First-principles data

Li₂BC₂ [I4/mmm, #139] was studied in PET-MAD-S 1.6 (machine-learned potential), where its mean atomic volume equals 10.0 Å³/atom.

Within DFT-PBE, A15 Nb₃Pt (-3% equibiaxial strain in (111)) is found to have a density of states within about 0.2 eV of the Fermi energy of 1.129 states/eV per atom.